| compound | symmetry | system | functional | result |
|---|---|---|---|---|
| Zn2WO4 | Imm2 | wavelength: 248 | HSE06 with independent particles | optical absorption coefficient at 248 nm (HSE06 bands) 20.89 per μm; ε_∞ (HSE06-IPA) 5.23 |
| BiMoSbO6 | C2 | wavelength: 248 | HSE06 with independent particles | optical absorption coefficient at 248 nm (HSE06 bands) 20.85 per μm; ε_∞ (HSE06-IPA) 4.80; HSE06 Abbe number 21.9 |